DFT results

compound & case & functional & remark & NQCC C_Q for ¹⁷O [MHz] & asymmetry η$_{Q}$ of the quadrupole coupling tensor \\
\hline
reduced-density amorphous InGaZnO$_{4}$ (ρ = 5.53 g cm⁻³) & O atom (bonded to 2 In and 1 Ga at 1.84 to 2.15 Å), undefected host, quenched structure no. 6 & r2SCAN meta-GGA & such values missed their lab check; a learned potential made the glass & 4.95 & 0.33 \\
amorphous In-Ga-Zn oxide (In:Ga:Zn = 1:1:4) & O atom (of a hydroxyl; neighbours Ga at 1.99 Å (which has 5 O), Zn at 2.01 Å (4 O), Zn at 2.18 Å (5 O); H at 0.979 Å; 0.98 Å from the defect) at interstitial H (charge +1; as a hydroxyl; nearest metals Zn at 2.4 Å, Ga at 2.5 Å, Zn at 2.7 Å, Zn at 2.7 Å and Zn at 2.7 Å) & r2SCAN meta-GGA & such values missed their lab check; a learned potential made the glass; includes a lasting rearrangement of the glass & -6.16 & 0.10 \\